At the transition-state theory on HSE06-D3(BJ)//r²SCAN+rVV10 level, the etch step (*N)2(*NH)Si(SH) + HF(g) + H2O(g) → (*N)2(*NH)SiF + H2O(g) + H2S(g) (HF replacing SH, with H2O as the proton's relay) on β-Si3N4(0001) with 6.0 NH2 and 6.0 NH per nm² (1.50 nm² cell) (remark: r2SCAN+rVV10 missed its lab check on barriers; a barrierless path may exist; a higher saddle may lie on the way) shows a log10 of the rate constant of crossing the barrier in s⁻¹ (from the adsorbed state, 25 °C) of -22.6, a log10 of the rate constant of crossing the barrier in s⁻¹ (from the adsorbed state, 250 °C) of -7.2 and a log10 of the rate constant of crossing the barrier in s⁻¹ (from the adsorbed state, 600 °C) of 1.0. At the r²SCAN on HSE06 geometries level, the N-N pair (N_O–N_O) in m-ZrO2 (charge +3, spin 1/2, on the O site with 3 Zr at a mean 2.09 Å and the O site with 3 Zr at a mean 2.09 Å, about C1 symmetry, nucleus: O with 4 Zr at 2.15 to 2.27 Å, 2.99 Å from the atom with the most spin) shows a net spin on the atom (in its Voronoi cell) of 0.015 electrons. At the DFT-HSE06 level, the Ca-Ca pair (Ca_Al–Ca_Al) in AlN (charge +1, spin 3/2, about C1 symmetry, nucleus: N with 3 Al at 1.90 to 1.94 Å and 1 Ca at 2.22 Å, 3.82 Å from the atom with the most spin) (remark: the ground state is unsure) shows a principal ¹⁴N hyperfine value (smallest in size) of -4.25 MHz, a principal ¹⁴N hyperfine value (middle in size) of -4.27 MHz, a principal ¹⁴N hyperfine value (largest in size) of 31.6 MHz and a core-polarization part of the isotropic ¹⁴N hyperfine coupling of -11.8 MHz. At the DFT-r2SCAN level, an additional F atom in a-Cu50Ta50 (avg. across cells) (remark: not checked against measurements; a learned potential made the glass) shows a zero-point correction to the solution energy at the most stable site (from F2 gas) of 0.03 eV, a zero-point correction to the activation energy of permeation (from F2 gas) of 0.01 eV and a zero-point correction to the activation energy of diffusion of -0.02 eV. According to DFT-HSE06, a C atom (bonded to 3 C at 1.50 to 1.52 Å; 0.5 Å from the defect's centre; 6.6 Å into the 4H-SiC from the interface at the C face (000-1) of 4H-SiC) at a Si vacancy (charge +2; 6.4 Å into the 4H-SiC from the interface at the C face (000-1) of 4H-SiC) in a stack of SiO2/4H-SiC (polar faces) (remark: one small model of the interface; atoms move off their sites) has an intrinsic-atomic-orbital (IAO) charge of C (ground state) of 0.18 e. At the RPBE//r²SCAN+rVV10 level, the reaction HBr(g) → HBr(surface, split or whole) on Si(111)-(2×2) with adatoms and rest atoms, originally bare, with an adsorbed HBr density of 2.0 nm⁻² (1.53 nm² slab cell) (remark: r2SCAN+rVV10 missed its lab check on metals; a rebuilt layer, which a real surface needn't reach) shows a mean reaction energy (from zero up to this coverage) of -2.51 eV and a mean reaction energy (from 0.7 per nm² up to this coverage) of -2.53 eV. According to CCSD(T) with measured sublimation enthalpies and rev-vdW-DF2's formation energy of the solid, TiSi2(s) formation via TiF4(g) + 12 SiH2I2(g) → TiSi2(s) + 6 SiI4(g) + 4 SiH3F(g) + 6 H2(g) has a reaction enthalpy at 298 K of -1.61 eV. At the DFT-r2SCAN level, Zr diffusion along the coincidence interface of Mo(001) with TiN(001) (8:9 coincidence cell, rotation angle 45°, TiN strained by -0.7% and -0.7%) (remark: this method missed its lab check; an idealized interface) shows an activation energy including any defect formation (along [010]) of 3.34 eV, an activation energy including any defect formation (along [-100]) of 3.34 eV, an activation energy in the easiest direction minus the bulk's of -1.00 eV and an activation energy in the easiest direction minus the bulk's, plus the segregation energy of -2.53 eV.